triclinic C15H8Br2N2 in P-1, no. 2 was studied in r2SCAN+rVV10, where its dNN(C–H) equals 1.08 angstrom, its dNN(C–N) equals 1.16 angstrom, its nearest-neighbour C–C distance equals 1.38 angstrom and its dNN(C–Br) equals 1.89 angstrom. Within DFT-r2SCAN, monoclinic Sc4Ti2In3N3 in C2/c, no. 15 is found to have a dNN(Ti–N) of 2.10 angstrom, a dNN(Sc–N) of 2.21 angstrom and a nearest-neighbour In–In distance of 3.03 angstrom. BaYS2F in P4/mmm was studied in r2SCAN+rVV10, where its dNN(Y–F) equals 2.16 angstrom, its dNN(Y–S) equals 2.66 angstrom and its dNN(Ba–S) equals 3.43 angstrom. Within DFT-r2SCAN, Cu3TiS4 in I-42m is found to have a dNN(Cu–S) of 2.28 angstrom and a dNN(Ti–S) of 2.29 angstrom. Within DFT-r2SCAN, tetragonal Ba4Sm2Cu2O9 in P-4n2, no. 118 is found to have a dNN(Cu–O) of 1.93 angstrom, a dNN(Sm–O) of 2.25 angstrom and a dNN(Ba–O) of 2.62 angstrom. Within DFT-r2SCAN, orthorhombic ScZr2Ir2 in Cmcm, no. 63 is found to have a dNN(Zr–Ir) of 2.79 angstrom and a dNN(Sc–Ir) of 2.84 angstrom. Ta2CrB2 in P4/mbm was studied in DFT-r2SCAN, where its nearest-neighbour B–B distance equals 1.86 angstrom, its dNN(Ta–B) equals 2.37 angstrom and its dNN(Cr–B) equals 2.39 angstrom. orthorhombic CoZn2 in Cmcm, no. 63 was studied in DFT-r2SCAN, where its nearest-neighbour Co–Co distance equals 2.56 angstrom and its nearest-neighbour Zn–Zn distance equals 2.56 angstrom. Within r2SCAN+rVV10, hexagonal LaZn3As3 in P63/m, no. 176 is found to have a dNN(Zn–As) of 2.43 angstrom and a dNN(La–As) of 3.11 angstrom. Within DFT-r2SCAN, orthorhombic Sc2ZnAl3 in Pmm2, no. 25 is found to have a dNN(Zn–Al) of 2.51 angstrom, a nearest-neighbour Al–Al distance of 2.57 angstrom, a dNN(Sc–Al) of 2.98 angstrom and a dNN(Sc–Zn) of 3.00 angstrom. TiTa2W in P4/mmm was studied in DFT-r2SCAN, where its dNN(Ta–W) equals 2.81 angstrom and its dNN(Ti–Ta) equals 2.81 angstrom. Within DFT-r2SCAN, orthorhombic CsPa2F11 in Ibam, no. 72 is found to have a dNN(Pa–F) of 2.07 angstrom and a dNN(Cs–F) of 3.04 angstrom. orthorhombic MnFeRhGe in Pmn21, no. 31 was studied in DFT-r2SCAN, where its dNN(Fe–Ge) equals 2.55 angstrom, its dNN(Mn–Rh) equals 2.56 angstrom and its dNN(Rh–Ge) equals 2.56 angstrom. triclinic C16H14N4NiO6S4 in P-1, no. 2 was studied in r2SCAN+rVV10, where its dNN(N–H) equals 1.01 angstrom, its dNN(C–H) equals 1.08 angstrom, its dNN(C–O) equals 1.23 angstrom, its nearest-neighbour C–C distance equals 1.38 angstrom, its dNN(C–S) equals 1.72 angstrom and its dNN(Ni–S) equals 2.15 angstrom. orthorhombic La3Cu2Sn2 in Immm, no. 71 was studied in DFT-r2SCAN, where its nearest-neighbour Cu–Cu distance equals 2.40 angstrom, its dNN(Cu–Sn) equals 2.68 angstrom and its dNN(La–Cu) equals 3.18 angstrom. Within DFT-r2SCAN, cubic Ra2AmOsO6 in Fm-3m, no. 225 is found to have a dNN(Os–O) of 1.98 angstrom, a dNN(Am–O) of 2.29 angstrom and a dNN(Ra–O) of 3.03 angstrom. tetragonal Li2BeBr4 in I-42m, no. 121 was studied in r2SCAN+rVV10, where its dNN(Be–Br) equals 2.20 angstrom and its dNN(Li–Br) equals 2.53 angstrom. Within DFT-r2SCAN, ZrCo2SiC in Cmcm is found to have a dNN(Co–C) of 1.77 angstrom, a dNN(Co–Si) of 2.27 angstrom and a dNN(Zr–C) of 2.44 angstrom. Within r2SCAN+U, triclinic CoInF6 in P-1, no. 2 is found to have a dNN(Co–F) of 1.90 angstrom and a dNN(In–F) of 2.07 angstrom. orthorhombic SrPd5Au7 in Imm2, no. 44 was studied in DFT-r2SCAN, where its dNN(Pd–Au) equals 2.70 angstrom, its nearest-neighbour Pd–Pd distance equals 2.70 angstrom and its dNN(Sr–Au) equals 3.13 angstrom. Within DFT-r2SCAN, Sr2Ga7Ge in P-4m2 is found to have a nearest-neighbour Ga–Ga distance of 2.51 angstrom, a dNN(Ga–Ge) of 2.63 angstrom and a dNN(Sr–Ga) of 3.42 angstrom. ScAuSi in P21/m was studied in DFT-r2SCAN, where its dNN(Au–Si) equals 2.49 angstrom and its dNN(Sc–Si) equals 2.73 angstrom. tetragonal IrPdAl2 in P4/mmm, no. 123 was studied in DFT-r2SCAN, where its dNN(Ir–Al) equals 2.62 angstrom and its dNN(Pd–Al) equals 2.62 angstrom. orthorhombic HfPd3In2 in Cmmm, no. 65 was studied in DFT-r2SCAN, where its dNN(Hf–Pd) equals 2.75 angstrom and its dNN(Pd–In) equals 2.81 angstrom.